{"formula": "tetragonal Ca1 N1 Ni1 P1", "sg": "P4/nmm", "xc": "hybrid DFT (HSE06)", "remark": "doubtful: it includes the strain energy of another functional's geometry", "heat of formation [eV per atom]": -0.97}
{"formula": "In2 Se1", "case": "(001) film, about 9 Å thick", "xc": "hybrid DFT (HSE06)", "calculated VBM–CBM gap [eV]": 0.00}
{"formula": "monoclinic La3 Pt2 Si4", "sg": "C2/m", "xc": "vdW-DF-cx", "remark": "doubtful: it includes the strain energy of another functional's geometry", "heat of formation [eV per atom]": -1.03}
{"formula": "cubic Pt1 Ta3", "sg": "Pm-3n", "xc": "EAM (force field)", "Poisson's ratio from the Hill-averaged bulk and shear moduli": 0.368, "longitudinal wave velocity of the polycrystalline aggregate [km/s]": 3.808, "transverse sound velocity vt of the polycrystalline aggregate [km/s]": 1.739, "elastic Debye temperature θD [K]": 222.2}
{"formula": "tetragonal Co5 Mn1 Ti4", "sg": "P4/mmm", "xc": "SevenNet-0 (machine-learned potential)", "heat of formation [eV per atom]": -0.39}
{"formula": "monoclinic Nb3 O14 Sb1 Sr4", "sg": "Cm", "xc": "DFT-LDA", "remark": "doubtful: it includes the strain energy of another functional's geometry", "heat of formation [eV per atom]": -3.13}
{"formula": "tetragonal Al2 Nb1 Ta2", "sg": "P4/mbm", "xc": "PET-MAD-S 1.6 (machine-learned potential)", "elastic stiffness constant C44 [GPa]": 136.6, "Poisson's ratio from the Hill-averaged bulk and shear moduli": 0.223, "longitudinal wave velocity of the polycrystalline aggregate [km/s]": 5.588, "transverse sound velocity vt of the polycrystalline aggregate [km/s]": 3.336, "elastic Debye temperature θD [K]": 428.4}
{"formula": "tetragonal Br2 Cl4 Cs2 Te1", "sg": "I4/mmm", "case": "(101) face, 12.2 Å film", "xc": "N12-SX", "remark": "doubtful: it includes the strain energy of another functional's geometry", "surface formation energy [J m-2]": 0.05}
{"formula": "orthorhombic Cu1 O3 Sr2", "sg": "Immm", "case": "strontium-site bismuth, 1 in 10", "xc": "DFT (r2SCAN)", "density of states within about 0.4 eV of the Fermi energy [states/eV per atom]": 0.179}
{"formula": "rhombohedral Mo3 N2", "sg": "R-3m", "case": "nitrogen-site carbon, 1 in 14", "xc": "DFT-LDA", "remark": "doubtful: it includes the strain energy of another functional's geometry", "energy of substitution [eV]": 1.60}
{"formula": "cubic Fe1 Ga1 Rh1 Zr1", "sg": "F-43m", "xc": "DFT (r2SCAN)", "heat of formation [eV per atom]": -0.52}
{"formula": "rhombohedral Ba2 La1 O6 Ru1", "sg": "R-3", "case": "oxygen-site carbon, 1 in 18", "xc": "DFT (PBEsol)", "remark": "not the ground state", "total magnetization of the cell [Bohr magnetons]": 6.965, "maximum local spin moment [Bohr magnetons]": 1.649}